| Crystal | Space group | Functional | Result |
|---|---|---|---|
| ZrIrP | P2_1/m, No. 11 | r²SCAN | Re ε_r at 633 nm wavelength 15; imaginary permittivity ε″ at 633 nm 24 |
| NiTi3Sn2(PO4)6 | R3, No. 146 | r2SCAN+U | Bader volume averaged over Ni sites 9.1 Å^3; Bader volume averaged over Ti sites 6.8 Å^3; Bader volume averaged over Sn sites 24.1 Å^3; Bader volume averaged over P sites 2.8 Å^3; Bader volume averaged over O sites 15.5 Å^3 |
| YPtGa4 | Cmcm | r²SCAN | distance between the nearest platinum and gallium atoms 2.46 Å; shortest Ga–Ga distance 2.68 Å; distance between the nearest yttrium and gallium atoms 2.83 Å |
| SrLaVO4 | I4mm | r2SCAN+U | band gap pressure coefficient -16.6 meV/GPa; calculated dE_g/d ln V 2.54 eV; calculated direct band gap deformation potential ∂E_g,dir/∂ln V 2.53 eV; d ln M/d ln V 0.30; bulk modulus −V(∂P/∂V) 153 GPa |